Simulation summary

B2GP-PLYP-D3(BJ)//ωB97X-D3(BJ) predicts that the OH⁺ + Si(OH)3 + 2e⁻ fragmentation channel of gas-phase Si(OH)4 under electron impact (remark: not checked against measurements) has a 0 K thermochemical limit for the reaction of 18.75 eV.

B2GP-PLYP-D3(BJ)//ωB97X-D3(BJ) predicts that the gas-phase dissociative electron attachment e⁻ + InMe2(SiCl3) → InMe(SiCl3) + CH3⁻ (remark: not checked against measurements) has a 0 K thermochemical limit for the reaction of 2.65 eV.

PBE0-D3(BJ)//ωB97X-D3(BJ) gives the OH⁺ + Te(OH) + 2e⁻ fragmentation channel of gas-phase Te(OH)2 under electron impact (remark: not checked against measurements) a 0 K thermochemical limit for the reaction of 15.73 eV.

ωB97M-V//ωB97X-D3(BJ) predicts that H⁻ production by DEA to gas-phase GeH3 with GeH2 as the neutral fragment (remark: not checked against measurements) has a 0 K thermochemical limit for the reaction of 1.60 eV.

ωB97M-V//ωB97X-D3(BJ) gives the gas-phase dissociative electron attachment e⁻ + nPrCOOH → CH3CH2CHC(O)OH⁻ + H (parent molecule: butyric acid) (remark: not checked against measurements) a 0 K thermochemical limit for the reaction of 2.38 eV.

PBE0-D3(BJ)//ωB97X-D3(BJ) gives Br⁻ production by DEA to gas-phase POBr2 with POBr as the neutral fragment (remark: not checked against measurements) a 0 K thermochemical limit for the reaction of -1.93 eV.

PBE0-D3(BJ)//ωB97X-D3(BJ) gives the electron-induced heterolysis HfCl2(OH) → HfCl2⁺ + OH⁻ in the gas phase (remark: not checked against measurements) a 0 K thermochemical limit for the reaction of 11.48 eV.

CCSD(T)//ωB97X-D3(BJ) predicts that the gas-phase dissociative ionization e⁻ + GeMe2I2 → GeMeI2⁺ + CH3 + 2 e⁻ (remark: not checked against measurements) has a 0 K thermochemical limit for the reaction of 10.40 eV.

CCSD(T)//ωB97X-D3(BJ) predicts that the gas-phase electron-impact dissociative ionization e + FeOCl → FeO⁺ + Cl + 2e (remark: not checked against measurements; some of this molecule's thresholds have a large triples correction; a ground state's spin is unsure) has a 0 K thermochemical limit for the reaction of 12.65 eV.

B2GP-PLYP-D3(BJ)//ωB97X-D3(BJ) predicts that the gas-phase dissociative electron attachment e⁻ + WCp2H2 → WCp2H⁻ + H (remark: not checked against measurements) has a 0 K thermochemical limit for the reaction of 2.38 eV.

CCSD(T)//ωB97X-D3(BJ) gives the gas-phase dissociative ionization e⁻ + BH2(iPr) → BH2⁺ + iPr + 2 e⁻ (remark: not checked against measurements) a 0 K thermochemical limit for the reaction of 12.39 eV.

ωB97M-V//ωB97X-D3(BJ) gives the gas-phase dissociative electron attachment e⁻ + PtCp(OH) → PtCp⁻ + OH (remark: not checked against measurements) a 0 K thermochemical limit for the reaction of 2.39 eV.